formula  symmetry  method  remark  ΔE_mix vs. R3m WS₂ and R3m WTe₂ [meV atom⁻¹]
W₃Te₄S₂  P1, #1  LAK  doubtful: it includes the strain energy of another functional's geometry  17.23